Calculated properties

When an H atom (of a hydroxyl; nearest O at 0.993 and 1.56 Å; its O has Zn at 1.91 Å (which has 4 O), Zn at 2.01 Å (4 O), Zn at 2.09 Å (5 O)) at interstitial H (charge +1; as a hydroxyl; nearest metals Ga at 2.3 Å, Zn at 2.4 Å, Zn at 2.4 Å, Ga at 2.7 Å and Zn at 2.7 Å) in amorphous In-Ga-Zn oxide (In:Ga:Zn = 1:3:2) is calculated with DFT (r2SCAN) (remark: such values missed their lab check, which had only other elements; a learned potential made the glass), the C_Q(²H) is 0.196 MHz and the quadrupolar asymmetry parameter ηQ is 0.08. When an H atom (neighbours Ga at 1.55 Å (which has 3 O), In at 2.19 Å (3 O); nearest O at 2.56 and 2.67 Å; H at 2.19 Å) at an O vacancy holding two H (charge 0; as two H on metals; the missing O was bonded to 1 In and 2 Ga; nearest metals In at 1.9 Å, Ga at 2.0 Å, Ga at 2.5 Å, Ga at 3.2 Å and Ga at 3.6 Å) in amorphous multicomponent oxide with In, Ga and Zn cations in a mole ratio of 2:3:1 is calculated with HSE06 on r2SCAN geometries (remark: such values missed their lab check, which had only other elements; a learned potential made the glass; includes a lasting rearrangement of the glass), the C_Q(²H) is 0.084 MHz and the quadrupolar asymmetry parameter ηQ is 0.16. We ran DFT (r2SCAN) on an H atom (of a hydroxyl; nearest O at 0.980 and 1.73 Å; its O has Ga at 2.10 Å (which has 6 O), In at 2.13 Å (6 O), In at 2.33 Å (5 O)) at interstitial H (charge +1; as a hydroxyl; nearest metals Ga at 2.3 Å, In at 2.4 Å, Ga at 2.5 Å, In at 2.7 Å and Ga at 2.8 Å) in amorphous In-Ga oxide (In:Ga = 1:5) (remark: such values missed their lab check, which had only other elements; a learned potential made the glass) and found that its C_Q(²H) is 0.236 MHz and its quadrupolar asymmetry parameter ηQ is 0.13. When an H atom (neighbours Ga at 1.67 Å (which has 4 O), In at 2.06 Å (5 O); nearest O at 2.55 and 2.74 Å; H at 2.26 Å) at an O vacancy holding two H (charge 0; as two H on metals; the missing O was bonded to 1 In and 2 Ga; nearest metals Ga at 1.9 Å, Ga at 2.0 Å, In at 2.5 Å, In at 3.1 Å and In at 3.3 Å) in amorphous In-Ga oxide (In:Ga = 2:1) is calculated with DFT (r2SCAN) (remark: such values missed their lab check, which had only other elements; a learned potential made the glass), the C_Q(²H) is 0.072 MHz and the quadrupolar asymmetry parameter ηQ is 0.07. When an H atom (neighbours Ga at 1.60 Å (which has 4 O), Zn at 1.84 Å (3 O); nearest O at 2.80 and 2.81 Å) at an O vacancy holding one H (charge +1; as H on metal; the missing O was bonded to 2 Ga and 1 Zn; nearest metals Ga at 1.8 Å, Zn at 2.0 Å, Ga at 3.1 Å, Ga at 3.5 Å and Zn at 3.6 Å) in amorphous Ga-Zn oxide (Ga:Zn = 1:1) is calculated with LAK on r2SCAN geometries (remark: such values missed their lab check, which had only other elements; a learned potential made the glass), the C_Q(²H) is 0.090 MHz and the quadrupolar asymmetry parameter ηQ is 0.10. When an H atom (neighbours In at 1.98 Å (which has 4 O), In at 2.01 Å (4 O), In at 2.12 Å (4 O); nearest O at 2.39 and 2.67 Å) at an O vacancy holding one H (charge -1; as H on metal; the missing O was bonded to 4 In; nearest metals In at 1.8 Å, In at 2.1 Å, In at 2.5 Å, In at 2.5 Å and Ga at 3.4 Å) in amorphous In-Ga-Zn oxide (In:Ga:Zn = 4:1:1) is calculated with DFT (r2SCAN) (remark: such values missed their lab check, which had only other elements; a learned potential made the glass; it may ionize in a larger cell; metals trap two of the electrons, and in HSE06 such forms are almost never as stable as charge +1), the C_Q(²H) is -0.034 MHz and the quadrupolar asymmetry parameter ηQ is 0.44. When an H atom (neighbours In at 1.91 Å (which has 5 O), In at 2.01 Å (5 O), In at 2.43 Å (6 O); nearest O at 2.50 and 2.55 Å; H at 2.17 Å) at an O vacancy holding two H (charge 0; as two H on metals; the missing O was bonded to 2 In and 1 Ga; nearest metals Ga at 2.0 Å, In at 2.0 Å, In at 2.2 Å, Ga at 3.2 Å and Ga at 3.4 Å) in amorphous In-Ga-Zn oxide (In:Ga:Zn = 3:2:1) is calculated with HSE06 on r2SCAN geometries (remark: such values missed their lab check, which had only other elements; a learned potential made the glass), the C_Q(²H) is 0.048 MHz and the quadrupolar asymmetry parameter ηQ is 0.28. We ran HSE06 on r2SCAN geometries on an H atom (neighbours Ga at 1.54 Å (which has 3 O); nearest O at 2.57 and 2.80 Å) at an O vacancy holding one H (charge +1; as H on metal; the missing O was bonded to 1 In and 2 Ga; nearest metals Ga at 1.7 Å, In at 2.7 Å, Ga at 2.9 Å, Ga at 3.0 Å and Zn at 3.1 Å) in amorphous multicomponent oxide with In, Ga and Zn cations in a mole ratio of 1:2:1 (remark: such values missed their lab check, which had only other elements; a learned potential made the glass) and found that its C_Q(²H) is 0.083 MHz and its quadrupolar asymmetry parameter ηQ is 0.03. We ran LAK on r2SCAN geometries on an H atom (neighbours Zn at 1.70 Å (which has 2 O), Zn at 2.04 Å (3 O), Zn at 2.05 Å (5 O); nearest O at 2.50 and 2.55 Å) at an O vacancy with one H 2.4 Å away (charge -1; as H on metal; the missing O was bonded to 4 Zn; the metals nearest to the vacant site are Zn at 1.6 Å, Zn at 1.6 Å, Zn at 1.8 Å, Zn at 2.3 Å and Zn at 3.2 Å) in non-crystalline Ga-Zn oxide of metal composition Ga:Zn = 1:5 (remark: such values missed their lab check, which had only other elements; a learned potential made the glass; the structure isn't a minimum in HSE06; it may ionize in a larger cell; metals trap two of the electrons, and in HSE06 such forms are almost never as stable as charge +1) and found that its C_Q(²H) is 0.045 MHz and its quadrupolar asymmetry parameter ηQ is 0.20. When an H atom (neighbours Zn at 1.62 Å (which has 3 O), Zn at 1.66 Å (3 O), In at 2.37 Å (4 O); nearest O at 2.86 and 2.90 Å) at an O vacancy holding one H (charge -1; as H on metal; the missing O was bonded to 1 In, 1 Ga and 2 Zn; nearest metals In at 2.0 Å, Zn at 2.0 Å, Zn at 2.1 Å, Ga at 2.2 Å and Zn at 3.4 Å) in amorphous multicomponent oxide with In, Ga and Zn cations in a mole ratio of 1:1:2 is calculated with HSE06 on r2SCAN geometries (remark: such values missed their lab check, which had only other elements; a learned potential made the glass; metals trap two of the electrons, and in HSE06 such forms are almost never as stable as charge +1; the sign means little, as η is near 1), the C_Q(²H) is 0.057 MHz and the quadrupolar asymmetry parameter ηQ is 0.96. We ran LAK on r2SCAN geometries on an H atom (neighbours In at 1.84 Å (which has 6 O), In at 2.15 Å (6 O), In at 2.30 Å (5 O); nearest O at 2.34 and 2.45 Å) at interstitial H (charge -1; as H on metal; nearest metals In at 1.8 Å, In at 2.1 Å, In at 2.3 Å, In at 2.8 Å and In at 3.5 Å) in amorphous In-Ga oxide (In:Ga = 3:1) (remark: such values missed their lab check, which had only other elements; a learned potential made the glass; usually not the lowest form at this charge) and found that its C_Q(²H) is 0.038 MHz and its quadrupolar asymmetry parameter ηQ is 0.32. We ran LAK on r2SCAN geometries on an H atom (neighbours Ga at 1.71 Å (which has 3 O), In at 1.87 Å (5 O); nearest O at 2.66 and 2.68 Å) at an O vacancy holding one H (charge +1; as H on metal; the missing O was bonded to 1 In, 1 Ga and 1 Zn; nearest metals Ga at 1.9 Å, In at 2.1 Å, Zn at 2.2 Å, Ga at 3.5 Å and Zn at 3.6 Å) in amorphous multicomponent oxide with In, Ga and Zn cations in a mole ratio of 1:4:1 (remark: such values missed their lab check, which had only other elements; a learned potential made the glass) and found that its C_Q(²H) is 0.078 MHz and its quadrupolar asymmetry parameter ηQ is 0.15. When an H atom (neighbours Ga at 1.74 Å (which has 4 O), Ga at 1.74 Å (4 O); nearest O at 2.39 and 2.39 Å) at an O vacancy holding two H (charge 0; as two H on metals; the missing O was bonded to 3 Ga; nearest metals Ga at 1.7 Å, Ga at 1.9 Å, Ga at 2.1 Å, Zn at 2.9 Å and Ga at 3.0 Å) in non-crystalline Ga-Zn oxide of metal composition Ga:Zn = 5:1 is calculated with DFT (r2SCAN) (remark: such values missed their lab check, which had only other elements; a learned potential made the glass), the C_Q(²H) is 0.074 MHz and the quadrupolar asymmetry parameter ηQ is 0.06. When an H atom (of a hydroxyl; nearest O at 1.002 and 1.60 Å; its O has Zn at 1.98 Å (which has 3 O), Zn at 2.01 Å (4 O), Zn at 2.15 Å (5 O)) at interstitial H (charge -1; as a hydroxyl; nearest metals Zn at 2.3 Å, Zn at 2.7 Å, Zn at 2.7 Å, Ga at 2.8 Å and In at 2.8 Å) in amorphous multicomponent oxide with In, Ga and Zn cations in a mole ratio of 1:1:4 is calculated with DFT (r2SCAN) (remark: such values missed their lab check, which had only other elements; a learned potential made the glass; metals trap two of the electrons, and in HSE06 such forms are almost never as stable as charge +1; includes a lasting rearrangement of the glass), the C_Q(²H) is 0.187 MHz and the quadrupolar asymmetry parameter ηQ is 0.03. When an H atom (neighbours Ga at 1.67 Å (which has 3 O), Ga at 1.69 Å (3 O); nearest O at 2.50 and 2.61 Å) at an O vacancy holding one H (charge +1; as H on metal; the missing O was bonded to 2 Ga; nearest metals Ga at 1.8 Å, Ga at 2.0 Å, Ga at 2.7 Å, In at 3.3 Å and In at 3.6 Å) in amorphous In-Ga oxide (In:Ga = 1:2) is calculated with HSE06 on r2SCAN geometries (remark: such values missed their lab check, which had only other elements; a learned potential made the glass), the C_Q(²H) is 0.090 MHz and the quadrupolar asymmetry parameter ηQ is 0.24. When an H atom (neighbours In at 1.90 Å (which has 5 O), In at 1.94 Å (5 O); nearest O at 2.50 and 2.58 Å) at an O vacancy holding one H (charge +1; as H on metal; the missing O was bonded to 2 In and 2 Zn; nearest metals Zn at 1.9 Å, In at 2.0 Å, Zn at 2.3 Å, In at 2.4 Å and Zn at 3.3 Å) in non-crystalline In-Zn oxide of metal composition In:Zn = 1:2 is calculated with HSE06 on r2SCAN geometries (remark: such values missed their lab check, which had only other elements; a learned potential made the glass), the C_Q(²H) is 0.066 MHz and the quadrupolar asymmetry parameter ηQ is 0.09. We ran LAK on r2SCAN geometries on an H atom (neighbours In at 1.82 Å (which has 5 O), Zn at 2.10 Å (4 O); nearest O at 2.61 and 2.80 Å) at an O vacancy holding one H (charge -1; as H on metal; the missing O was bonded to 1 In and 3 Zn; nearest metals Zn at 2.2 Å, Zn at 2.2 Å, Zn at 2.2 Å, In at 2.3 Å and Zn at 2.7 Å) in non-crystalline In-Zn oxide of metal composition In:Zn = 1:1 (remark: such values missed their lab check, which had only other elements; a learned potential made the glass; it may ionize in a larger cell; metals trap two of the electrons, and in HSE06 such forms are almost never as stable as charge +1) and found that its C_Q(²H) is 0.050 MHz and its quadrupolar asymmetry parameter ηQ is 0.12. When an H atom (neighbours Zn at 1.60 Å (which has 2 O), Zn at 1.70 Å (3 O); nearest O at 2.17 and 2.61 Å) at an O vacancy with one H 2.5 Å away (charge -1; as H on metal; the missing O was bonded to 1 In and 3 Zn; the metals nearest to the vacant site are Zn at 1.5 Å, Zn at 1.7 Å, In at 2.1 Å, Zn at 2.1 Å and Zn at 3.1 Å) in non-crystalline In-Zn oxide of metal composition In:Zn = 1:3 is calculated with DFT (r2SCAN) (remark: such values missed their lab check, which had only other elements; a learned potential made the glass; it may ionize in a larger cell; metals trap two of the electrons, and in HSE06 such forms are almost never as stable as charge +1), the C_Q(²H) is 0.064 MHz and the quadrupolar asymmetry parameter ηQ is 0.44. When an H atom (of a hydroxyl; nearest O at 0.992 and 1.78 Å; its O has In at 2.21 Å (which has 6 O), In at 2.24 Å (5 O), In at 2.37 Å (6 O)) at interstitial H (charge +1; as a hydroxyl; nearest metals Ga at 2.5 Å, In at 2.6 Å, In at 2.6 Å, In at 2.9 Å and In at 3.1 Å) in amorphous multicomponent oxide with In, Ga and Zn cations in a mole ratio of 5:1:3 is calculated with HSE06 on r2SCAN geometries (remark: such values missed their lab check, which had only other elements; a learned potential made the glass), the C_Q(²H) is 0.217 MHz and the quadrupolar asymmetry parameter ηQ is 0.04. When an H atom (of a hydroxyl; nearest O at 0.965 and 2.83 Å; its O has Zn at 2.14 Å (which has 4 O), In at 2.22 Å (6 O), Zn at 2.23 Å (5 O)) at interstitial H (charge -1; as a hydroxyl; nearest metals Ga at 2.6 Å, In at 2.7 Å, In at 2.7 Å, Zn at 2.8 Å and Zn at 2.8 Å) in amorphous multicomponent oxide with In, Ga and Zn cations in a mole ratio of 3:1:2 is calculated with DFT (r2SCAN) (remark: such values missed their lab check, which had only other elements; a learned potential made the glass; metals trap two of the electrons, and in HSE06 such forms are almost never as stable as charge +1; includes a lasting rearrangement of the glass), the C_Q(²H) is 0.300 MHz and the quadrupolar asymmetry parameter ηQ is 0.02. We ran LAK on r2SCAN geometries on an H atom (of a hydroxyl; nearest O at 1.002 and 1.64 Å; its O has In at 2.22 Å (which has 5 O), In at 2.26 Å (5 O), In at 2.27 Å (6 O)) at interstitial H (charge +1; as a hydroxyl; nearest metals In at 2.5 Å, In at 2.6 Å, In at 2.7 Å, In at 2.8 Å and Zn at 2.9 Å) in amorphous In-Zn oxide (In:Zn = 5:1) (remark: such values missed their lab check, which had only other elements; a learned potential made the glass) and found that its C_Q(²H) is 0.185 MHz and its quadrupolar asymmetry parameter ηQ is 0.06. When an H atom (of a hydroxyl; nearest O at 0.973 and 2.33 Å; its O has Zn at 1.97 Å (which has 4 O), Zn at 2.07 Å (4 O), Zn at 2.08 Å (4 O)) at interstitial H (charge +1; as a hydroxyl; nearest metals Zn at 2.5 Å, Zn at 2.5 Å, Zn at 2.5 Å, Zn at 2.8 Å and Zn at 2.8 Å) in non-crystalline Ga-Zn oxide of metal composition Ga:Zn = 1:2 is calculated with DFT (r2SCAN) (remark: such values missed their lab check, which had only other elements; a learned potential made the glass), the C_Q(²H) is 0.280 MHz and the quadrupolar asymmetry parameter ηQ is 0.01. We ran HSE06 on r2SCAN geometries on an H atom (of a hydroxyl; nearest O at 0.981 and 1.82 Å; its O has Zn at 2.02 Å (which has 5 O), In at 2.17 Å (6 O), Zn at 2.18 Å (5 O)) at interstitial H (charge +1; as a hydroxyl; nearest metals Zn at 2.4 Å, Ga at 2.4 Å, In at 2.4 Å, Zn at 2.6 Å and In at 2.7 Å) in amorphous In-Ga-Zn oxide (In:Ga:Zn = 2:1:3) (remark: such values missed their lab check, which had only other elements; a learned potential made the glass; includes a lasting rearrangement of the glass) and found that its C_Q(²H) is 0.243 MHz and its quadrupolar asymmetry parameter ηQ is 0.08. We ran DFT (r2SCAN) on an H atom (neighbours Ga at 1.64 Å (which has 4 O), In at 2.14 Å (5 O); nearest O at 2.64 and 2.72 Å) at an O vacancy holding one H (charge +1; as H on metal; the missing O was bonded to 3 In and 1 Ga; nearest metals Ga at 1.8 Å, In at 2.2 Å, In at 2.5 Å, In at 2.8 Å and In at 3.6 Å) in amorphous multicomponent oxide with In, Ga and Zn cations in a mole ratio of 10:1:1 (remark: such values missed their lab check, which had only other elements; a learned potential made the glass; the structure isn't a minimum in HSE06) and found that its C_Q(²H) is 0.065 MHz and its quadrupolar asymmetry parameter ηQ is 0.12.